DFT results

According to r²SCAN ΔSCF on r²SCAN+rVV10 geometries, a surface Ir atom (bonded to 9 Ir, and to 2 C and Co of the adsorbate; 0.2 Å above the adsorbate-free surface's top heavy atom) beside intact adsorbed CoCp2 on bare Ir(111) (coverage 0.98 per nm²) (remark: its lab check passed, but had no case like this; partly dissociated, with a bond stretched by over 18%) has an E$_{B}$(Ir 4f7/2) (E$_{F}$ = 0, calibrated to one experimental line) of 60.61 eV, an Ir 4f7/2 binding energy shift relative to the substrate peak of -0.20 eV, an initial-state component of the Ir 4f7/2 binding energy shift with respect to the substrate line of -0.28 eV and a final-state term of ΔE$_{B}$(Ir 4f7/2) relative to the substrate peak of 0.08 eV.